Simulation summary

MoSi [P213, #198], on the lattice of VSi
functional: MGGAC
density of states within about 0.2 eV of the Fermi level: 0.563 states/eV per atom

ReFe2In [Fm-3m, #225]
functional: PBEsol+SOC
density of states within about 0.2 eV of the Fermi level: 1.193 states/eV per atom
largest spin moment on one atom: 1.091 μB
largest orbital moment on one atom, in size: 0.077 μB

Nb2Pd3 [Immm]
functional: DFT-PBEsol
density of states within about 0.2 eV of the Fermi level: 0.705 states/eV per atom

YRhPdZn [F-43m]
functional: r²SCAN+D3(BJ)
density of states within about 0.2 eV of the Fermi level: 0.499 states/eV per atom
mean Fermi velocity: 4.411 10⁵ m/s

LaCuAlSi2 [I4mm]
functional: rVV10
density of states within about 0.2 eV of the Fermi level: 0.266 states/eV per atom

Cr4N [Cmmm], at 2.5 GPa
functional: DFT-HSE06
density of states within about 0.2 eV of the Fermi level: 0.757 states/eV per atom

TaRu5Si4 [P4/mmm, #123], at 4 GPa
functional: DFT-r2SCAN
density of states within about 0.2 eV of the Fermi level: 0.337 states/eV per atom

SnGe5 [Imm2, #44], +1.5% biaxial strain in the (010) plane
functional: DFT (LDA)
density of states within about 0.2 eV of the Fermi level: 0.026 states/eV per atom
energy relative to the unstrained cell: 4.913 meV/atom
mean in-plane stress, positive in tension: 2.143 GPa

Nb2Ti2CN [Pm, #6]
functional: DFT-HSE06
density of states within about 0.2 eV of the Fermi level: 0.352 states/eV per atom

La6Al2O [Fm-3m, #225]
functional: r²SCAN+rVV10
density of states within about 0.2 eV of the Fermi level: 0.831 states/eV per atom

HfZr2TiN4 [Pmmm, #47]
functional: BEEF-vdW
density of states within about 0.2 eV of the Fermi level: 0.374 states/eV per atom

TiRu2Ge [Fm-3m, #225]
functional: DFT (LDA)
density of states within about 0.2 eV of the Fermi level: 0.051 states/eV per atom

BaMgAlSn2 [I-4m2, #119], +0.75% shear strain between [001] and [100]
functional: DFT (LDA)
density of states within about 0.2 eV of the Fermi level: 0.410 states/eV per atom

CuGaAl [F-43m, #216]
functional: HISS
density of states within about 0.2 eV of the Fermi level: 0.224 states/eV per atom
mean Fermi velocity: 14.36 10⁵ m/s

Ti6Cd2Cu [Fmmm]
functional: DFT (LDA)
density of states within about 0.2 eV of the Fermi level: 0.846 states/eV per atom

PtCu [P4/nmm, #129], on the lattice of PtAu
functional: r²SCAN+SOC
density of states within about 0.2 eV of the Fermi level: 0.644 states/eV per atom
mean Fermi velocity: 4.854 10⁵ m/s

LaInGe [C2/m]
functional: mBEEF
density of states within about 0.2 eV of the Fermi level: 0.460 states/eV per atom

VPd [Pmma, #51]
functional: vdW-DF3-opt2
density of states within about 0.2 eV of the Fermi level: 1.222 states/eV per atom
mean Fermi velocity: 2.845 10⁵ m/s

W [P6/mmm, #191]
functional: mBEEF
density of states within about 0.2 eV of the Fermi level: 1.270 states/eV per atom
mean Fermi velocity: 3.787 10⁵ m/s

LaRh2PtB [P4/mmm, #123]
functional: DFT-r2SCAN
density of states within about 0.2 eV of the Fermi level: 0.173 states/eV per atom

ZrHfN2 [R-3m]
functional: DFT-PBEsol
density of states within about 0.2 eV of the Fermi level: 0.312 states/eV per atom
mean Fermi velocity: 8.846 10⁵ m/s
Drude plasma energy (mean over directions): 8.227 eV
Drude plasma energy (in the basal plane): 8.479 eV
Drude plasma energy (along c): 7.698 eV
resistivity times mean free path, ρλ (mean over directions): 7.327 10⁻¹⁶ Ω m²

C15 LaMg2 [Fd-3m, #227]
functional: DFT-HSE06
density of states within about 0.2 eV of the Fermi level: 0.723 states/eV per atom

ZnPt [Pm-3m]
functional: optB88-vdW
density of states within about 0.2 eV of the Fermi level: 0.470 states/eV per atom

MnFe2Rh [I4/mmm, #139]
functional: DFT (LDA)
density of states within about 0.2 eV of the Fermi level: 1.692 states/eV per atom
mean Fermi velocity: 2.975 10⁵ m/s
spin polarisation near the Fermi level: -0.84 %
largest spin moment on one atom: 0.538 μB

TaZr2TiN2 [Amm2, #38]
functional: DFT-PBEsol
density of states within about 0.2 eV of the Fermi level: 0.446 states/eV per atom
Drude plasma energy (mean over directions): 3.650 eV
resistivity times mean free path, ρλ (mean over directions): 15.86 10⁻¹⁶ Ω m²

Pd5In [P-62m, #189], on the lattice of Ag5In
functional: vdW-DF3-opt1
density of states within about 0.2 eV of the Fermi level: 0.989 states/eV per atom

Cu3Au-type MnZn3
functional: DFT-r2SCAN
remark: not the ground state
density of states within about 0.2 eV of the Fermi level: 0.471 states/eV per atom
mean Fermi velocity: 6.707 10⁵ m/s
spin polarisation near the Fermi level: -43.98 %
largest spin moment on one atom: 3.640 μB
expt.: MnZn3 (α): ordered moment 2.5 μB (for Mn, neutron diffraction)

CaZnSi [C2/m, #12]
functional: N12
density of states within about 0.2 eV of the Fermi level: 0.316 states/eV per atom

V6GeSi [Pm-3, #200]
functional: DFT (LDA)
density of states within about 0.2 eV of the Fermi level: 1.443 states/eV per atom

SrRhZn [P4/nmm]
functional: optB88-vdW
density of states within about 0.2 eV of the Fermi level: 0.510 states/eV per atom

Nb2Os [P-3m1, #164]
functional: vdW-DF-cx+SOC
density of states within about 0.2 eV of the Fermi level: 0.447 states/eV per atom

Ga3AsBi2 [P3m1, #156], on the lattice of Ga3AsSb2
functional: DFT-r2SCAN
density of states within about 0.2 eV of the Fermi level: 0.062 states/eV per atom